DFT results

| compound | space group | system | method | remark | magnetic moment [μB per atom] | experiment |
|---|---|---|---|---|---|---|
| LuCo4Au | F-43m | - | HSE06 | - | 1.06 | - |
| MnRb<sub>2</sub>Cl<sub>5</sub>Br | I4mm, No. 107 | - | PBEsol | - | 0.33 | - |
| MnCaAs | P4/nmm, No. 129 | - | HSE06+D3(BJ) | - | 1.33 | - |
| Bi<sub>2</sub>FeBa<sub>3</sub>O<sub>9</sub> | P-3m1, No. 164 | at p = 6 GPa | PBEsol+SOC | - | 0.28 | - |
| Co5Si | P2/m | - | PBEsol | doubtful: it relaxed to a cell whose proportions differ from the given one's by over 8% | 0.96 | - |
| hexagonal FeGe | P6/mmm | +3% biaxial strain in the (10-10) plane, other dimensions held | LAK | - | 1.26 | unstrained FeGe (B20, P213): saturation moment per atom 0.5 μB (bulk, field-saturated helimagnet) |
| TiMo<sub>2</sub>Te<sub>6</sub> | R-3, No. 148 | in the unit cell of Hf<sub>2</sub>TiTe<sub>6</sub> | HSE06 | - | 0.50 | - |
| AlB2-type MnB<sub>2</sub> | P6/mmm, No. 191 | +1.5% [1-100] uniaxial strain, lateral dimensions fixed | r2SCAN | - | 0.00 | unstrained MnB2 (AlB2 type, P6/mmm): saturation moment per atom 0.0833 μB (bulk magnetic measurements) |